Q: What does r2SCAN+rVV10 give for Y2SeBr2 in R-3m, No. 166?
A: The average Bader charge of Y is 1.70 e, the average Bader charge of Se is -1.83 e and the average Bader charge of Br is -0.79 e.